According to rigid-ion Morse (force field), O8Ti3Zr (C222) has a mean atomic volume of 12 A^3/atom.